First-principles data

When a neutral Cu-on-S antisite in CuS2 (R-3m) (24-atom cell, Cu-rich) is calculated with PET-OMAD-S (machine-learned potential), the energy of formation is 0.75 eV.

We ran r²SCAN+SOC on Ge_Sn^0 (next to 4 Ge) in Ge2SiSn (Amm2, No. 38) (32-atom cell, μi = μi(pure element)) (remark: doubtful: it includes the strain energy of another functional's geometry) and found that its energy of formation is -0.02 eV.

When V_Zn^0 (site 3 of 3) in Cd4Te7Zn3 (Imm2, No. 44) (28-atom cell, μi = μi(pure element)) is calculated with SevenNet-l3i5 (machine-learned potential), the energy of formation is 1.66 eV.

We ran DFT-LDA on a neutral Ti vacancy (next to 1 C, 2 N and 3 O) in Ti6CN2O3 (P-1) (36-atom cell, from the pure elements) (remark: doubtful: it includes the strain energy of another functional's geometry) and found that its energy of formation is 2.62 eV.